{"compound": "InAg2", "space_group": "P6_3/mmc", "method": "DFT-LDA", "average DOS within approximately ±0.2 eV of the Fermi level [states/eV per atom]": 0.251}